MACE-MPA-0 (machine-learned potential) run on Sn5Ge2Si3 in Imm2 finished: lowest optical phonon frequency at Γ (imaginary shown as negative) = 27.24 cm⁻¹
r²SCAN+D3(BJ) run on tetragonal Mg₂InO₄ in I4/mmm, #139 finished: density of states within about 0.2 eV of the Fermi energy = 0.846 states/eV per atom
rev-vdW-DF2 run on triclinic C₃H₂₀Cl₂N₂O₅Pt in P-1, #2, at 0.5 GPa finished: calculated band gap Eg = 1.96 eV
r²SCAN+D3(BJ) run on monoclinic In₄AlN₃As₂ in Cm, #8, +2% uniaxial strain along [010] finished: density of states within about 0.2 eV of the Fermi energy = 0.051 states/eV per atom
HSE06 hybrid DFT run on tetragonal CrCoPd₆ in P4/mmm, #123 (remark: not the ground state) finished: magnetic moment = 0.95 μB per atom
r2SCAN meta-GGA run on orthorhombic Ni₂Co₇ in Immm, #71, +2% biaxial strain in the (100) plane finished: density of states within about 0.2 eV of the Fermi energy = 0.829 states/eV per atom, spin polarisation in the vicinity of the Fermi level = -67.01 %, largest atomic spin magnetic moment = 2.005 Bohr magnetons, strain energy Es = 11.52 meV/atom, avg. in-plane stress (+ = tension) = 8.239 GPa
r2SCAN meta-GGA run on Pb3Be4S3Te4 in R3m, on the lattice of Hg3Be4S3Te4 finished: mean nearest-neighbour distance = 2.393 Å, mean first-shell distance at the Pb site = 2.813 Å
DFT (PBEsol) run on Ag2CdBr2I2 in P1 (remark: without LO-TO splitting) finished: highest Γ-point phonon frequency = 170 cm⁻¹
DFT (PBEsol) run on Ba3GeO in Pm-3m finished: aggregate compressional wave velocity VP = 3.780 km/s, transverse elastic wave velocity in the polycrystal = 2.236 km/s, elastic Debye temperature θD = 236.4 K
DFT (PBEsol) run on SrCu4Sb4 in I4/m finished: V/N = 21.5 A^3/atom
HISS run on rhombohedral Nb₄W₂RuCu in R-3m, #166 finished: V/N = 16.0 A^3/atom
r2SCAN meta-GGA run on tetragonal Sr₂FeTaO₆ in P4/mmm, #123, +3% biaxial strain in the (001) plane, other dimensions held finished: density of states within about 0.2 eV of the Fermi energy = 0.113 states/eV per atom, spin polarisation in the vicinity of the Fermi level = -63.52 %, largest atomic spin magnetic moment = 4.108 Bohr magnetons, strain energy Es = 27.30 meV/atom, avg. in-plane stress (+ = tension) = 11.02 GPa
r²SCAN+rVV10 run on monoclinic Al₂B₄SbPAs₄ in Cm, #8 finished: formation energy from the elements = -0.05 eV per atom
HSE06+D3 run on monoclinic TaNbI₆Br₂ in C2, #5, +1.5% uniaxial strain along [010] finished: calculated band gap Eg = 1.10 eV
DFT (PBEsol) run on rhombohedral InZnSb in R3m, #160 finished: ρ = 6.782 g/cm3, mean nearest-neighbour distance = 2.883 Å, unit-cell parameter a = 4.711 Å, unit-cell edge length c = 11.54 Å, mean first-shell distance at the Zn site = 3.113 Å
HSE06 hybrid DFT run on monoclinic Sc₆Zr₃SO₂ in C2/m, #12 finished: density of states within about 0.4 eV of the Fermi energy = 0.603 states/eV per atom
WC run on TiTaCu5Pt in Pmm2, -2.4% biaxial strain in the (001) plane finished: density of states within about 0.2 eV of the Fermi energy = 0.653 states/eV per atom
DFT (PBEsol) run on triclinic Mg₃Zn₃S₅Se in P1, #1 finished: hole eff. mass (directional harmonic avg.) = 0.511 m₀
DFT (PBEsol) run on ScZr4TiGe4 in P4/m finished: bulk elastic modulus = 129 GPa
r2SCAN meta-GGA run on CsRb3P2Cl10 in Pmm2 finished: bulk elastic modulus = 13 GPa
HSE06 hybrid DFT run on cubic CsAsCl₆ in F-43m, #216 finished: calculated band gap Eg = 2.55 eV
DFT (PBEsol) run on CsAcTe2 in P63/mmc finished: V/N = 44.3 A^3/atom
mTASK run on monoclinic C₃H₆S in P2₁/c, #14 (remark: doubtful) finished: hole eff. mass (directional harmonic avg.) = 8.263 m₀
HSE06 hybrid DFT run on monoclinic Mg₂Ta₃O₈ in C2/m, #12 (remark: doubtful: it includes the strain energy of another functional's geometry) finished: formation energy from the elements = -2.66 eV per atom